Simulation summary

## NbC (space group Amm2)
SevenNet-0 (machine-learned potential) results
arithmetic mean of the Voigt and Reuss shear moduli: 111.6 GPa
VRH-averaged elastic modulus E: 290.6 GPa
elastic tensor component C11: 367.3 GPa
elastic tensor component C12: 123.5 GPa
elastic tensor component C13: 177.1 GPa
elastic tensor component C33: 593.4 GPa
experiment: NbC (B1, Fm-3m): shear modulus = 188 GPa (300 K); NbC (Fm-3m): Young's modulus = 580 GPa

## Sr4CaCdPNBi2 (space group P4mm)
DFT-r2SCAN results
arithmetic mean of the Voigt and Reuss shear moduli: 25.71 GPa
VRH-averaged elastic modulus E: 63.94 GPa
highest Gamma-point phonon wavenumber of the calculated cell: 562.9 1/cm
ν_VRH: 0.243
longitudinal wave speed c_L in a polycrystal: 3.796 km s⁻¹
speed of sound (shear waves, polycrystal): 2.211 km s⁻¹

## K2PbSeTe (space group P21/m)
PET-OMAD-S (machine-learned potential) results
arithmetic mean of the Voigt and Reuss shear moduli: 5.54 GPa
VRH-averaged elastic modulus E: 14.51 GPa
ν_VRH: 0.310
longitudinal wave speed c_L in a polycrystal: 2.226 km s⁻¹
speed of sound (shear waves, polycrystal): 1.167 km s⁻¹
Debye temperature (elastic): 113.5 K

## Ag2B2SSe3 (space group C2)
DFT-PBEsol results
arithmetic mean of the Voigt and Reuss shear moduli: 23.58 GPa
VRH-averaged elastic modulus E: 64.80 GPa
ν_VRH: 0.374
longitudinal wave speed c_L in a polycrystal: 4.446 km s⁻¹
speed of sound (shear waves, polycrystal): 1.995 km s⁻¹